Computed values

r2SCAN predicts that N-site P (next to 3 Mg and 3 Ta) in MnTa3Mg4N8 (space group #166) (site fraction 1/16) has a unit-cell parameter a of 6.248 Å, a unit cell dimension c of 15.45 Å, an average of the 6 shortest interatomic distances from the doping site of 2.355 Å and a lattice volume change on a per-atom basis of 4.786 %.

HSE06 predicts that La2STe2 (space group #36) has a calculated widest band gap in the vicinity of the Fermi level of 1.881 eV and a calculated gap between the highest occupied and lowest unoccupied levels of 1.881 eV.

HSE06 predicts that the (0 1 0) facet of Ga2Si2O7 (space group #14) (4.7-Å-thick slab) has a calculated band gap of 4.29 eV.

HSE06 gives Cd2Mg2AsSe2I (space group #1) an average volume per atom of 30.0 A^3/atom.

r2SCAN gives In5AsSb4 (space group Cm) a formation energy from the elements of -0.26 eV/atom.

r2SCAN+rVV10 predicts that the (1 1 0) facet of ZnAu2Ni (space group #99) (6.0-Å-thick slab) has an electron work function of 5.00 eV.

AM05 predicts that a neutral Rh vacancy (site 1 of 3) in Ba2Rh5Ge4 (space group Fmmm) (33-atom cell) has a DOS near EF (about ±0.4 eV) of 0.436 states/eV per atom.

r2SCAN gives SnBa4P (space group #123) an average volume per atom of 43.2 A^3/atom.

PBEsol+DMFT gives WC-type ruthenium monoboride a largest screened d-shell local moment in the paramagnetic phase of 0.052 Bohr magnetons, a largest instantaneous d-shell moment m_inst of 1.506 Bohr magnetons and a quasiparticle mass enhancement 1/Z of 1.127.

HSE06 gives a neutral vacant F site (2-fold site) in thallium tetrafluoroaluminate (space group #15) (24-atom host supercell, chemical potentials taken from the elemental phases) (remark: doubtful: it includes the strain energy of another functional's geometry) an E_form of 6.87 eV.

r2SCAN+rVV10 predicts that the (0 1 0) facet of ZnCaAs (space group #12) (6.3-Å-thick slab) has a valence band maximum below the vacuum level of 3.56 eV.

HSE03 gives the (11-20) facet of α-Zr2N2S (5.4-Å-thick slab) a calculated min. direct gap of 1.499 eV.

r2SCAN gives the (1 0 0) facet of Co5Ir4 (space group #139) (7.7-Å-thick slab) a ⟨dNN⟩ of 2.458 Å, a height difference between the highest and lowest nuclei in the film of 6.361 Å and a shortest interatomic distance of 2.316 Å.

r2SCAN predicts that the (11-20) facet of Al2Cu2Pt (space group #156) (4.1-Å-thick slab) (remark: doubtful) has a DOS near EF (about ±0.2 eV) of 0.556 states/eV per atom.

HSE06+D3 gives a two-dimensional structure of RhTeBr (space group #11) (layer count 1) a calculated min. direct gap of 1.675 eV.

r2SCAN gives In2ZnZr3 (space group #123) a DOS near EF (about ±0.2 eV) of 0.659 states/eV per atom.

r2SCAN predicts that CdSrBaAs2 (space group #36) has an average volume per atom of 30.6 A^3/atom.

PET-OMat-S (machine-learned potential) gives a neutral vacant Au site in ZnAuNi2 (space group #123) (32-atom host supercell, chemical potentials taken from the elemental phases) an E_form of 1.76 eV.

BEEF-vdW gives the (1 1 0) facet of AlCu4Sc5 (space group #123) (9.1-Å-thick slab) a calculated band gap of 0.00 eV.

v2-sregTM gives the (1 0 0) facet of RhCuSrSb2 (space group #129) (6.8-Å-thick slab) an electron work function of 3.94 eV.

r2SCAN gives WAu3 (space group Fm-3m) an average volume per atom of 17.0 A^3/atom.

PBEsol predicts that the (1 0 0) facet of VY2AsO8 (space group #119) (3.5-Å-thick slab) has an E_surf of 0.68 J/m².

MACE-MPA-0 (machine-learned potential) predicts that the (110) surface of AuCu2 (space group I4/mmm) (4.3 Å film) has an E_surf of 0.94 J/m².

PBEsol predicts that ScCuSeS (space group Cm) has an incompressibility of 88 GPa.

HSE06 gives Sc-site Lu in AlScLa2O6 (space group #14) (site fraction 1/4) a calculated widest band gap in the vicinity of the Fermi level of 5.964 eV and a calculated gap between the highest occupied and lowest unoccupied levels of 5.964 eV.

HISS predicts that a neutral vacant S site (site 5 of 6) in a sheet of Sb3AsS6 (periodic cell with 40 atoms) has a calculated widest band gap in the vicinity of the Fermi level of 1.399 eV and a calculated gap between the highest occupied and lowest unoccupied levels of 1.399 eV.

r2SCAN gives In-site Zr (site 2 of 2) in In2Zn3Se6 (space group #146) (site fraction 1/6) (remark: doubtful: the moment doesn't fit the electron count, so bands are partly filled on this k-mesh) a total spin magnetic moment of the cell of 0.875 Bohr magnetons and a largest local magnetic moment (spin contribution) of 0.374 Bohr magnetons.

PET-OMat-S (machine-learned potential) gives ordered W0.25Mo0.75 (space group #225) an average volume per atom of 15.9 A^3/atom.

r2SCAN predicts that the (11-20) surface of HfZr2TiN4 (space group P3m1) (4.6 Å film) has a ⟨dNN⟩ of 2.061 Å, a height difference between the highest and lowest nuclei in the film of 3.045 Å and a shortest interatomic distance of 1.924 Å.

PBEsol gives ordered MgGeP0.5SbAs0.5 (space group #5) a directionally averaged hole effective mass (harmonic mean) of 0.122 m₀, a GH of 21.32 GPa, an E_Hill of 55.98 GPa, a maximum phonon frequency at Γ (simulation cell) of 343.3 cm^-1, an E_mix (ref. Mg2Ge2PAs3 and Mg2Ge2PSb3, both C2) of 19.50 meV atom⁻¹ and a Voigt-Reuss-Hill Poisson ratio ν_VRH of 0.313.

MS2 predicts that a two-dimensional structure of nickel(II) chloride (space group #186) (3 ML) has an EA of 4.80 eV.

mBEEF predicts that S-site As (next to 3 W) in VW3S6Se2 (space group #44) (site fraction 1/12) has a DOS near EF (about ±0.4 eV) of 0.451 states/eV per atom.